{"formula": "Cs2RbCd12As9", "sg": "Cmmm", "xc": "PBEsol", "formation energy [eV per atom]": -0.22}
{"formula": "Mo2CoAl3", "sg": "R-3m", "xc": "PBEsol", "formation energy [eV per atom]": -0.32}